Computed values

* oxygen interstitial in low-density a-InGaZnO4 with a density of 5.24 g cm⁻³, per-site values, averaged: HSE06 (relaxed in HSE06) (remark: a learned potential made the glass; not checked against measurements; it may sooner change its charge at some sites; a lower hop is often missed; the sites that gave a value needn't be typical) lowest single-hop barrier (charge -2, the spare oxide ion moves on) 0.90 eV